Simulation summary

Crystal & Space group & Method & net magnetization [μB per atom] \\
\hline
monoclinic Ti$_2$FeSeS$_2$ & C2, no. 5 & PBEsol & 0.0 \\